DFT results

[rev-vdW-DF2] decomposition HCOOH* → HCO* + OH* at 2.3 (Cp) nm⁻² precoverage on Mo(110), surface cell area 1.75 nm² (remark: this method missed its lab check on clean surfaces' barriers; any barrier to entering the layer is left out): transition-state energy relative to the gas-phase reactant = -1.48 eV
[RPBE//rev-vdW-DF2] the reaction Ru(cymene)(chd)* → Ru(cyclo[C(CH(CH2)(CH3))CHCHC(CH3)CHCH])(chd)* + H* on Ru(10-15) precovered with 0.6 cymene per nm², 1.69 nm² cell, chd: 1,3-cyclohexadiene, cymene: p-cymene (remark: the search may have missed a lower arrangement of the layer): transition-state energy relative to the gas-phase reactant = -0.12 eV, transition-state destabilisation relative to the clean surface, both energies referenced to the gas (positive = less stable) = 0.92 eV
[r2SCAN+rVV10//rev-vdW-DF2] the reaction RhCp(CO)2* → RhCp(CO)* + CO* on Rh(100) (remark: the same calculation in rev-vdW-DF2 missed its lab check): transition-state energy relative to the gas-phase reactant = -4.61 eV